formula	case	functional	shortest Cr-Ta distance [Å]	deformation energy of the sheet [eV]
one Cr atom on substrate-free monolayer 1H-TaS2 with an isolated O_S point defect in the top S sublayer	transition state for permeation through the layer	rev-vdW-DF2	2.43	3.83